Y3Sc2InAs6 (space group No. 156) / PET-OMAD-S (machine-learned potential) / bulk elastic modulus: 79 GPa